First-principles data

Within HSE06-D3(BJ)//r2SCAN+rVV10, the reaction [C4H12NSi]* + RuCpEt(CO)2 → [C4H12NSi]Ru(C5H5)Et(CO)* + CO (RuCpEt(CO)2 = dicarbonyl(cyclopentadienyl)(ethyl)ruthenium) at a full inhibitor layer of bis(dimethylamino)dimethylsilane (bound by SiMe2(NMe2)2 + H* → SiC4H12N* + C2H7N; 2.1 per nm²), less one molecule per cell, on OH-terminated amorphous SiO2 (4.1 OH nm⁻²) (1.45 nm² periodic slab model) (remark: not checked against measurements; one patch of a glass that a learned potential made; the reference layer relaxed to a lower form; the slab has a lower form) is found to have a final-state energy with products adsorbed, relative to reactants at infinite separation of 1.06 eV and a reaction energy from the separated reactants to the separated products of 1.28 eV.
Within optB88-vdW//r2SCAN+rVV10, HfCl4 adsorbed on Cu(100) carrying one Cl per two surface atoms in fourfold hollows, c(2×2) ordered (1.01 nm² periodic slab model) (remark: not checked against measurements) is found to have an adsorption energy of the intact molecule, negative when bound of -0.53 eV.